First-principles data

gaseous BH3, name: borane / binary-encounter-Bethe (BEB) theory on Hartree-Fock orbitals with an ωB97M-V threshold (remark: not checked against measurements) / electron-impact TICS at 200 eV 2.32 Å² / electron-impact TICS at 500 eV 1.31 Å² / electron-impact TICS at 1000 eV 0.786 Å²
gaseous BOCl, name: chlorooxoboron / binary-encounter-Bethe (BEB) theory on Hartree-Fock orbitals with an ωB97M-V threshold (remark: not checked against measurements) / electron-impact TICS at 200 eV 4.55 Å² / electron-impact TICS at 500 eV 2.74 Å² / electron-impact TICS at 1000 eV 1.68 Å²
gaseous CF3CHFCHF2, name: 1,1,1,2,3,3-hexafluoropropane / binary-encounter-Bethe (BEB) theory on Hartree-Fock orbitals with an ωB97M-V threshold (remark: not checked against measurements; its ionization threshold is unsure) / electron-impact TICS at 200 eV 9.52 Å² / electron-impact TICS at 500 eV 6.42 Å² / electron-impact TICS at 1000 eV 4.12 Å²
gaseous SnF3Br, name: bromotrifluorotin / binary-encounter-Bethe (BEB) theory on Hartree-Fock orbitals with an ωB97M-V threshold (remark: not checked against measurements) / electron-impact TICS at 200 eV 7.47 Å² / electron-impact TICS at 500 eV 4.68 Å² / electron-impact TICS at 1000 eV 2.92 Å²
gaseous ClF, name: chlorine monofluoride / binary-encounter-Bethe (BEB) theory on Hartree-Fock orbitals with an ωB97M-V threshold (remark: not checked against measurements) / electron-impact TICS at 200 eV 3.41 Å² / electron-impact TICS at 500 eV 2.11 Å² / electron-impact TICS at 1000 eV 1.31 Å²
gaseous AuF2, name: gold difluoride / binary-encounter-Bethe (BEB) theory on Hartree-Fock orbitals with an ωB97M-V threshold (remark: not checked against measurements; its ionization threshold is unsure; Hartree-Fock's electronic state may differ from DFT's) / electron-impact TICS at 200 eV 6.04 Å² / electron-impact TICS at 500 eV 3.98 Å² / electron-impact TICS at 1000 eV 2.53 Å²
gaseous B2H6, name: diborane / binary-encounter-Bethe (BEB) theory on Hartree-Fock orbitals with an ωB97M-V threshold (remark: not checked against measurements) / electron-impact TICS at 200 eV 4.32 Å² / electron-impact TICS at 500 eV 2.47 Å² / electron-impact TICS at 1000 eV 1.48 Å²
gaseous ReOF5, name: pentafluorooxorhenium / binary-encounter-Bethe (BEB) theory on Hartree-Fock orbitals with an ωB97M-V threshold (remark: not checked against measurements; Hartree-Fock's electronic state may differ from DFT's) / electron-impact TICS at 200 eV 8.46 Å² / electron-impact TICS at 500 eV 5.76 Å² / electron-impact TICS at 1000 eV 3.72 Å²